Computed values

Crystal, Symmetry, Functional, Result
NiAs-type MnTe, -, r²SCAN+rVV10, E(VB) − E(VB−1) in the spin channel of the valence-band maximum 0.00 eV
kukharenkoite-(Ce) (Ba2Ce(CO3)3F), -, r²SCAN+U, E(VB) − E(VB−1) in the spin channel of the valence-band maximum 0.00 eV; absolute VBM↑–VBM↓ separation 1.72 eV
Na2NiVF7, Imma, r²SCAN+U, E(VB) − E(VB−1) in the spin channel of the valence-band maximum 0.00 eV; absolute VBM↑–VBM↓ separation 1.23 eV
BiMnO(AsO4), P-1, r²SCAN+U, E(VB) − E(VB−1) in the spin channel of the valence-band maximum 0.29 eV
AmV(PO4)2, C2/m, r²SCAN+U, E(VB) − E(VB−1) in the spin channel of the valence-band maximum 0.02 eV
Tl3Bi3NpS8, R-3m, r²SCAN+rVV10, E(VB) − E(VB−1) in the spin channel of the valence-band maximum 0.25 eV
Cs3Rb(O2)4, I-42m, r²SCAN+rVV10, E(VB) − E(VB−1) in the spin channel of the valence-band maximum 0.00 eV
SrCaCu2O4, Amm2, r²SCAN, E(VB) − E(VB−1) in the spin channel of the valence-band maximum 0.34 eV
PaTiO4, P2/c, r²SCAN, E(VB) − E(VB−1) in the spin channel of the valence-band maximum 0.00 eV
KCuFe2Cl8, P-3, r²SCAN+U+rVV10, E(VB) − E(VB−1) in the spin channel of the valence-band maximum 0.00 eV
C18H28CuN6O10, P-1, r²SCAN+rVV10, E(VB) − E(VB−1) in the spin channel of the valence-band maximum 1.06 eV; absolute VBM↑–VBM↓ separation 0.50 eV
Sr2Fe2OSe2F2, I4/mmm, r²SCAN, E(VB) − E(VB−1) in the spin channel of the valence-band maximum 0.19 eV